{"compound": "monoclinic Pu3O5N", "space_group": "C2/c", "method": "r2SCAN+U", "formation energy per atom [eV/atom]": -3.1}
{"compound": "monoclinic Hg4SiS6", "space_group": "Cc", "method": "DFT-r2SCAN", "formation energy per atom [eV/atom]": -0.4}
{"compound": "monoclinic Sc3AsSe2", "space_group": "C2/m", "method": "DFT-r2SCAN", "formation energy per atom [eV/atom]": -1.8}
{"compound": "tetragonal Rb2OsOCl5", "space_group": "I4mm", "method": "r2SCAN+rVV10", "formation energy per atom [eV/atom]": -1.5}
{"compound": "tetragonal Zr2Pd2Sn", "space_group": "P4/mbm", "method": "DFT-r2SCAN", "formation energy per atom [eV/atom]": -0.7}
{"compound": "monoclinic Hg2P3Cl", "space_group": "C2/c", "method": "DFT-r2SCAN", "formation energy per atom [eV/atom]": -0.3}
{"compound": "tetragonal Gd2Cu2Cd", "space_group": "P4/mbm", "method": "DFT-r2SCAN", "formation energy per atom [eV/atom]": -0.3}
{"compound": "monoclinic CsSrAsSe4", "space_group": "P2_1/m", "method": "r2SCAN+rVV10", "formation energy per atom [eV/atom]": -1.1}